[HSE06] NaCl3 (R-3m) (remark: doubtful): hole eff. mass (directional harmonic avg.) = 2.283 m₀
[MACE-MPA-0 (machine-learned potential)] TiNb6Ge (Amm2): E_form = -0.15 eV atom⁻¹
[LDA] V4CuNi3 (Fmm2), under biaxial strain of +1.5% in the (001) plane: DOS near E_F (about ±0.2 eV) = 1.192 states/eV per atom
[PBEsol] Sr2NiTeO6 (I4/m) (remark: not the ground state): maximum local spin moment = 1.539 Bohr magnetons
[PBEsol] Pu2O3 (P-3m1), +3.6% uniaxial strain along [11-20] (remark: doubtful): DOS near E_F (about ±0.2 eV) = 1.912 states/eV per atom, spin polarisation in the vicinity of the Fermi level = 100 %
[SOGGA] FePt3Cu2 (P4/mmm): E_form = -0.12 eV atom⁻¹
[AM05] Cr5B3 (I4/mcm), pressure: 3 GPa: DOS near E_F (about ±0.4 eV) = 0.810 states/eV per atom
[PET-OMat-S (machine-learned potential)] Ta2WB6 (R-3m), +1% uniaxial strain along [11-20]: cell volume per atom = 9.2 Å^3/atom